First-principles data

MoSi2-type FeAl2 (I4/mmm), Zn substituting for Al, 1 in 18 by DFT-PBEsol => theoretical E_gap (HOMO-LUMO) 0.000 eV